Calculated properties

| compound | symmetry | case | theory | remark | result | experimental value |
|---|---|---|---|---|---|---|
| MnPt5 | Cmmm | +2% biaxial strain in the (010) plane | DFT-PBEsol | - | lowest optical phonon frequency at Γ (imaginary shown as negative) 100.0 cm-1 | - |
| TiGeO4 | No. 216 | - | rigid-ion Morse (force field) | doubtful: the cell and its end members may not have kept one structure | E_mix (ref. TiO2 and GeO2, both Fd-3m) 0.767 meV per atom | - |
| fluorite-type PtAl2 | Fm-3m | - | GW (G0W0@PBEsol) | - | calculated band gap 0.0 eV | band gap 0 eV (a metal, no gap) |
| Zn8SO7 | P3m1 | - | hybrid DFT (HSE06) | - | atomic volume 13 Å³ per atom | - |
| KLiPdCl6 | No. 149 | -2.4% (11-20) biaxial strain | DFT (r2SCAN) | without LO-TO splitting | highest-frequency Γ mode without LO–TO splitting 349 cm-1 | - |
| FeCuN | P4/nmm | at 8 GPa | DFT (r2SCAN) | - | lowest optical phonon frequency at Γ (imaginary shown as negative) 85.93 cm-1 | - |
| B1 lead sulphide | - | -0.5% [110] uniaxial strain | DFT (LDA) | - | elastic strain energy 0.144 meV per atom; stress along the uniaxial loading direction (positive for tension) -0.246 GPa | - |
| InB3N4 | No. 215 | - | DFT (r2SCAN) | doubtful | m_h* (harmonic average over directions) 0.908 m₀ | - |